crystal, space group, system, theory, remark, me* [mₑ]
SiGeCOS, Cc, -, GGA-PBE, doubtful, 0.63
Cd3ZnHgSeTe4, C222, -, r²SCAN, -, 0.07
bismuth selenide bromide, #62, -, MS2, -, 0.42
SnPtSSe3, Pm, "sheet, 4 layers", r2SCAN+rVV10, -, 0.87